Formula & Case & Method & Remark & Peak total electron-impact ionization cross section [Å²] & Electron energy at the peak of the ionization cross section [eV] \\
\hline
gaseous ZnH(OSiMe3) & name: hydrido(trimethylsiloxo)zinc & binary-encounter-Bethe (BEB) theory on Hartree-Fock orbitals with an ωB97M-V threshold & not checked against measurements & 16.5 & 76 \\